{"formula": "Ga2O3 with an amorphous structure", "case": "O atom (bonded to 3 Ga at 1.85 to 1.92 Å), defect-free, melt-quenched sample 8", "xc": "LAK on r2SCAN geometries", "remark": "such values missed their lab check; a learned potential made the glass", "C_Q(¹⁷O) [MHz]": 4.29}
{"formula": "amorphous In-Zn oxide (In:Zn = 2:1)", "case": "O atom (neighbours In at 2.09 Å (which has 6 O), In at 2.14 Å (5 O), In at 2.22 Å (5 O); 2.62 Å from the defect) at interstitial H (charge -1; as H on metal; nearest metals Zn at 1.7 Å, In at 2.0 Å, Zn at 2.5 Å, In at 3.1 Å and In at 3.3 Å)", "xc": "HSE06 on r2SCAN geometries", "remark": "such values missed their lab check; a learned potential made the glass; usually not the lowest form at this charge; includes a lasting rearrangement of the glass", "C_Q(¹⁷O) [MHz]": 4.45, "EFG asymmetry parameter η": 0.26}
{"formula": "amorphous ternary oxide containing indium and gallium in a mole ratio of 1 to 2", "case": "O atom (bonded to 1 In and 2 Ga; 2.26 Å from the defect) at interstitial H (charge -1; as a hydroxyl; nearest metals Ga at 2.4 Å, In at 2.8 Å, Ga at 2.9 Å, Ga at 3.1 Å and Ga at 3.4 Å)", "xc": "r2SCAN", "remark": "such values missed their lab check; a learned potential made the glass; metals trap two of the electrons, and in HSE06 such forms are almost never as stable as charge +1", "C_Q(¹⁷O) [MHz]": 5.25, "EFG asymmetry parameter η": 0.58}
{"formula": "amorphous In-Ga oxide (In:Ga = 2:1)", "case": "O atom (bonded to 3 In and 1 Ga; 3.02 Å from the defect) at interstitial H (charge -1; as a hydroxyl; nearest metals Ga at 2.4 Å, In at 2.5 Å, In at 2.7 Å, In at 2.9 Å and In at 3.0 Å)", "xc": "HSE06 on r2SCAN geometries", "remark": "such values missed their lab check; a learned potential made the glass; the structure isn't a minimum in HSE06; it may ionize in a larger cell; metals trap two of the electrons, and in HSE06 such forms are almost never as stable as charge +1", "C_Q(¹⁷O) [MHz]": 3.20}
{"formula": "amorphous ternary oxide containing gallium and zinc in a mole ratio of 5 to 1", "case": "O atom (bonded to 2 Ga and 1 Zn; 3.91 Å from the defect) at an O vacancy holding two H (charge 0; as two H on metals; the missing O was bonded to 3 Ga; nearest metals Ga at 1.7 Å, Ga at 1.9 Å, Ga at 2.3 Å, Ga at 3.3 Å and Ga at 3.4 Å)", "xc": "HSE06 on r2SCAN geometries", "remark": "such values missed their lab check; a learned potential made the glass", "C_Q(¹⁷O) [MHz]": 6.39}
{"formula": "InGaZnO4 (amorphous, low density, 5.24 g/cm³)", "case": "O atom (bonded to 2 In and 2 Ga; to 2 In and 1 Ga without the defect; 3.34 Å from the defect) at interstitial H (charge +1; as a hydroxyl; nearest metals Ga at 2.4 Å, Ga at 2.6 Å, In at 2.8 Å, In at 3.1 Å and Zn at 3.3 Å)", "xc": "LAK on r2SCAN geometries", "remark": "such values missed their lab check; a learned potential made the glass; includes a lasting rearrangement of the glass", "C_Q(¹⁷O) [MHz]": 2.91}
{"formula": "a-In–Ga–Zn–O with cation ratio In:Ga:Zn = 1:2:1", "case": "O atom (bonded to 2 In and 1 Ga; 3.45 Å from the defect) at an O vacancy with two H 2.2 and 4.7 Å away (charge +2; as one H on metal and a hydroxyl; the missing O was bonded to 2 In, 1 Ga and 1 Zn; the metals nearest to the vacant site are Zn at 2.0 Å, Ga at 2.1 Å, In at 2.5 Å, In at 2.9 Å and Ga at 3.2 Å)", "xc": "LAK on r2SCAN geometries", "remark": "such values missed their lab check; a learned potential made the glass", "C_Q(¹⁷O) [MHz]": 4.53}
{"formula": "a-In–Ga–Zn–O with cation ratio In:Ga:Zn = 1:3:6", "case": "O atom (bonded to 1 Ga and 2 Zn; 2.94 Å from the defect) at interstitial H (charge +1; as a hydroxyl; nearest metals Zn at 2.4 Å, Zn at 2.4 Å, Zn at 2.5 Å, Ga at 2.6 Å and Zn at 2.6 Å)", "xc": "r2SCAN", "remark": "such values missed their lab check; a learned potential made the glass; the sign means little, as η is near 1", "C_Q(¹⁷O) [MHz]": 4.73, "EFG asymmetry parameter η": 0.94}
{"formula": "amorphous In-Ga-Zn oxide (In:Ga:Zn = 2:1:3)", "case": "O atom (bonded to 1 In, 1 Ga and 2 Zn; 2.91 Å from the defect) at an O vacancy (charge 0; the missing O was bonded to 3 In and 1 Zn; nearest metals In at 1.9 Å, Zn at 2.3 Å, In at 2.4 Å, In at 2.5 Å and Zn at 2.8 Å)", "xc": "HSE06 on r2SCAN geometries", "remark": "such values missed their lab check; a learned potential made the glass; it may ionize in a larger cell", "C_Q(¹⁷O) [MHz]": -2.45}
{"formula": "amorphous ternary oxide containing gallium and zinc in a mole ratio of 1 to 5", "case": "O atom (bonded to 1 Ga and 3 Zn; 3.14 Å from the defect) at an O vacancy holding one H (charge -1; as H on metal; the missing O was bonded to 4 Zn; nearest metals Zn at 1.9 Å, Zn at 2.0 Å, Zn at 2.1 Å, Zn at 2.2 Å and Zn at 3.4 Å)", "xc": "r2SCAN", "remark": "such values missed their lab check; a learned potential made the glass; it may ionize in a larger cell; metals trap two of the electrons, and in HSE06 such forms are almost never as stable as charge +1", "C_Q(¹⁷O) [MHz]": 2.36, "EFG asymmetry parameter η": 0.55}
{"formula": "amorphous Ga-Zn oxide (Ga:Zn = 2:1)", "case": "O atom (bonded to 2 Ga; 3.61 Å from the defect) at interstitial H (charge -1; as H on metal; nearest metals Zn at 1.6 Å, Ga at 1.8 Å, Ga at 2.9 Å, Zn at 3.1 Å and Zn at 3.2 Å)", "xc": "r2SCAN", "remark": "such values missed their lab check; a learned potential made the glass; usually not the lowest form at this charge", "C_Q(¹⁷O) [MHz]": -6.74, "EFG asymmetry parameter η": 0.41}
{"formula": "amorphous ternary oxide containing indium and gallium in a mole ratio of 1 to 5", "case": "O atom (neighbours Ga at 1.78 Å (which has 5 O), Ga at 1.78 Å (4 O); 3.88 Å from the defect) at an O vacancy (charge 0; the missing O was bonded to 2 In and 2 Ga; nearest metals Ga at 1.0 Å, Ga at 2.2 Å, In at 2.2 Å, In at 2.8 Å and Ga at 3.2 Å)", "xc": "LAK on r2SCAN geometries", "remark": "such values missed their lab check; a learned potential made the glass", "C_Q(¹⁷O) [MHz]": -5.20, "EFG asymmetry parameter η": 0.72}
{"formula": "a-In–Ga–Zn–O with cation ratio In:Ga:Zn = 5:1:6", "case": "O atom (bonded to 2 In, 1 Ga and 1 Zn; 3.04 Å from the defect) at interstitial H (charge -1; as a hydroxyl; nearest metals Zn at 2.5 Å, Zn at 2.6 Å, Ga at 2.6 Å, Zn at 2.7 Å and Zn at 3.0 Å)", "xc": "LAK on r2SCAN geometries", "remark": "such values missed their lab check; a learned potential made the glass; it may ionize in a larger cell; metals trap two of the electrons, and in HSE06 such forms are almost never as stable as charge +1; includes a lasting rearrangement of the glass", "C_Q(¹⁷O) [MHz]": 2.43}
{"formula": "a-In–Ga–Zn–O with cation ratio In:Ga:Zn = 3:2:1", "case": "O atom (bonded to 3 In and 1 Ga; 2.83 Å from the defect) at interstitial H (charge -1; as a hydroxyl; nearest metals In at 2.6 Å, Zn at 2.6 Å, In at 2.7 Å, Ga at 2.8 Å and Ga at 3.0 Å)", "xc": "LAK on r2SCAN geometries", "remark": "such values missed their lab check; a learned potential made the glass; it may ionize in a larger cell; metals trap two of the electrons, and in HSE06 such forms are almost never as stable as charge +1; the sign means little, as η is near 1", "C_Q(¹⁷O) [MHz]": -3.40}
{"formula": "a-In–Ga–Zn–O with cation ratio In:Ga:Zn = 2:1:2", "case": "O atom (bonded to 1 In, 1 Ga and 1 Zn; 2.78 Å from the defect) at an O vacancy holding two H (charge 0; as two H on metals; the missing O was bonded to 2 In and 1 Zn; nearest metals Zn at 2.0 Å, In at 2.1 Å, Zn at 2.9 Å, In at 3.1 Å and Zn at 3.4 Å)", "xc": "r2SCAN", "remark": "such values missed their lab check; a learned potential made the glass; includes a lasting rearrangement of the glass", "C_Q(¹⁷O) [MHz]": 4.13, "EFG asymmetry parameter η": 0.82}
{"formula": "a-In–Ga–Zn–O with cation ratio In:Ga:Zn = 3:1:2", "case": "O atom (bonded to 1 In and 3 Zn; 3.51 Å from the defect) at interstitial H (charge +1; as a hydroxyl; nearest metals Zn at 2.4 Å, In at 2.5 Å, Zn at 2.7 Å, In at 2.8 Å and Ga at 2.8 Å)", "xc": "r2SCAN", "remark": "such values missed their lab check; a learned potential made the glass", "C_Q(¹⁷O) [MHz]": 2.54, "EFG asymmetry parameter η": 0.88}
{"formula": "a-In–Ga–Zn–O with cation ratio In:Ga:Zn = 2:3:1", "case": "O atom (bonded to 1 In, 1 Ga and 1 Zn at 1.89 to 2.11 Å), defect-free, melt-quenched sample 6", "xc": "LAK on r2SCAN geometries", "remark": "such values missed their lab check; a learned potential made the glass", "C_Q(¹⁷O) [MHz]": 4.45}
{"formula": "amorphous ternary oxide containing indium and zinc in a mole ratio of 5 to 1", "case": "O atom (bonded to 4 In at 2.14 to 2.35 Å), defect-free, melt-quenched sample 7", "xc": "r2SCAN with semicore states", "remark": "such values missed their lab check; a learned potential made the glass", "C_Q(¹⁷O) [MHz]": 3.52}
{"formula": "amorphous In-Ga-Zn oxide (In:Ga:Zn = 2:1:1)", "case": "O atom (neighbours Ga at 1.91 Å (which has 5 O), Ga at 2.02 Å (4 O), In at 2.12 Å (6 O), In at 2.43 Å (7 O); 2.51 Å from the defect) at an O vacancy with one H 2.1 Å away (charge -1; as H on metal; the missing O was bonded to 2 Ga and 1 Zn; the metals nearest to the vacant site are Ga at 1.6 Å, Zn at 1.9 Å, Ga at 1.9 Å, Ga at 2.7 Å and Zn at 3.4 Å)", "xc": "r2SCAN", "remark": "such values missed their lab check; a learned potential made the glass; it may ionize in a larger cell; metals trap two of the electrons, and in HSE06 such forms are almost never as stable as charge +1", "C_Q(¹⁷O) [MHz]": 3.10, "EFG asymmetry parameter η": 0.61}
{"formula": "amorphous Ga-Zn oxide (Ga:Zn = 1:1)", "case": "O atom (bonded to 2 Ga and 1 Zn at 1.83 to 1.95 Å), defect-free, quenched sample 5", "xc": "r2SCAN with semicore states", "remark": "such values missed their lab check; a learned potential made the glass", "C_Q(¹⁷O) [MHz]": 5.72}
{"formula": "amorphous In-Ga-Zn oxide (In:Ga:Zn = 3:1:1)", "case": "O atom (bonded to 3 In and 1 Zn; 3.73 Å from the defect) at an O vacancy holding one H (charge -1; as H on metal; the missing O was bonded to 2 In and 2 Zn; nearest metals Zn at 1.8 Å, Zn at 1.9 Å, In at 2.1 Å, In at 2.6 Å and Zn at 3.7 Å)", "xc": "HSE06 on r2SCAN geometries", "remark": "such values missed their lab check; a learned potential made the glass; it may ionize in a larger cell; metals trap two of the electrons, and in HSE06 such forms are almost never as stable as charge +1", "C_Q(¹⁷O) [MHz]": -1.49}
{"formula": "amorphous In-Ga-Zn oxide (In:Ga:Zn = 4:2:3)", "case": "O atom (bonded to 3 In and 1 Zn; 3.71 Å from the defect) at an O vacancy with one H 2.2 Å away (charge -1; as H on metal; the missing O was bonded to 1 In, 1 Ga and 2 Zn; the metals nearest to the vacant site are Zn at 1.4 Å, Ga at 1.5 Å, Zn at 2.0 Å, In at 2.4 Å and Zn at 3.4 Å)", "xc": "r2SCAN", "remark": "such values missed their lab check; a learned potential made the glass; it may ionize in a larger cell; metals trap two of the electrons, and in HSE06 such forms are almost never as stable as charge +1; the sign means little, as η is near 1", "C_Q(¹⁷O) [MHz]": 1.03, "EFG asymmetry parameter η": 0.94}
{"formula": "a-In–Ga–Zn–O with cation ratio In:Ga:Zn = 5:1:3", "case": "O atom (bonded to 1 In, 1 Ga and 2 Zn; 2.57 Å from the defect) at an O vacancy holding one H (charge -1; as H on metal; the missing O was bonded to 2 In and 2 Zn; nearest metals In at 1.7 Å, In at 2.0 Å, Zn at 2.3 Å, Zn at 2.9 Å and Ga at 3.6 Å)", "xc": "r2SCAN", "remark": "such values missed their lab check; a learned potential made the glass; it may ionize in a larger cell; metals trap two of the electrons, and in HSE06 such forms are almost never as stable as charge +1", "C_Q(¹⁷O) [MHz]": -1.42, "EFG asymmetry parameter η": 0.87}
{"formula": "amorphous ternary oxide containing indium and zinc in a mole ratio of 1 to 5", "case": "O atom (bonded to 2 In and 2 Zn; 3.67 Å from the defect) at an O vacancy (charge 0; the missing O was bonded to 1 In and 3 Zn; nearest metals Zn at 1.7 Å, In at 1.8 Å, Zn at 2.1 Å, Zn at 2.2 Å and Zn at 3.2 Å)", "xc": "r2SCAN", "remark": "such values missed their lab check; a learned potential made the glass; includes a lasting rearrangement of the glass", "C_Q(¹⁷O) [MHz]": 3.63, "EFG asymmetry parameter η": 0.72}